Ba4N2HBr (space group No. 166)
functional: r2SCAN+D3(BJ)-ATM
formation energy: -1.13 eV per atom

SnGe2Se2Te (space group Cmc21)
functional: vdW-DF2
remark: doubtful: it includes the strain energy of another functional's geometry
formation energy: -0.21 eV per atom

Sn3Sb2As (space group No. 139)
functional: r2SCAN+SOC
remark: doubtful: it includes the strain energy of another functional's geometry
formation energy: 0.03 eV per atom

Pt4CuGa (space group C2/m)
functional: vdW-DF2
remark: doubtful: it includes the strain energy of another functional's geometry
formation energy: -0.08 eV per atom

ScIrGa2 (space group P21/m)
functional: r2SCAN+SOC
formation energy: -0.80 eV per atom

BaPd4B (space group No. 62)
functional: r2SCAN+SOC
remark: doubtful: it includes the strain energy of another functional's geometry
formation energy: -0.53 eV per atom

half-Heusler HoPdBi
functional: PET-OMat-S (machine-learned potential)
formation energy: -0.90 eV per atom

Ni5AsTeSe (space group No. 63)
functional: SevenNet-l3i5 (machine-learned potential)
remark: doubtful: it includes the strain energy of another functional's geometry
formation energy: -0.25 eV per atom

Sc4AlAs3Se3 (space group No. 25)
functional: PET-OMat-S (machine-learned potential)
formation energy: -1.01 eV per atom

AlV3O6 (space group No. 8)
functional: DFT-r2SCAN
formation energy: -2.79 eV per atom

Pt6Ni5Al (space group No. 12)
functional: DFT-r2SCAN
remark: doubtful: it includes the strain energy of another functional's geometry
formation energy: -0.32 eV per atom

YFeSi (space group No. 129)
functional: AM05
remark: doubtful: it includes the strain energy of another functional's geometry
formation energy: -0.71 eV per atom

Sr2ZrPbO6 (space group No. 146)
functional: SevenNet-l3i5 (machine-learned potential)
formation energy: -2.48 eV per atom

TaV2N3 (space group No. 155)
functional: DFT-r2SCAN
formation energy: -1.33 eV per atom

NbV2C (space group No. 63)
functional: optB88-vdW
remark: doubtful: it includes the strain energy of another functional's geometry
formation energy: -0.39 eV per atom

ordered ZrAuAl0.25Ga0.75 (space group No. 215)
functional: DFT-HSE06
formation energy: -0.64 eV per atom

WSSe (space group No. 51), free-standing 2D crystal, 1 layer
functional: PET-OMat-S (machine-learned potential)
remark: doubtful: it includes the strain energy of another functional's geometry
formation energy: -0.69 eV per atom

ZrTa2N4 (space group Cmcm)
functional: MACE-MPA-0 (machine-learned potential)
formation energy: -1.28 eV per atom

Sr3RuSb2O6 (space group No. 164)
functional: DFT-r2SCAN
formation energy: -1.90 eV per atom

TaPd2Cu (space group No. 139)
functional: DFT-PBEsol
formation energy: -0.35 eV per atom

ordered HfSSe0.6Te0.4 (space group No. 8)
functional: optPBE-vdW
remark: doubtful: it includes the strain energy of another functional's geometry
formation energy: -1.44 eV per atom

Sr3PtIn3Sn2 (space group No. 189)
functional: MACE-MPA-0 (machine-learned potential)
formation energy: -0.61 eV per atom

Zr2Ir3Ni3 (space group Pmmm)
functional: SevenNet-0 (machine-learned potential)
formation energy: -0.51 eV per atom

Sc3RuAl3Sn2 (space group No. 189)
functional: DFT-HSE06
remark: doubtful: it includes the strain energy of another functional's geometry
formation energy: -0.74 eV per atom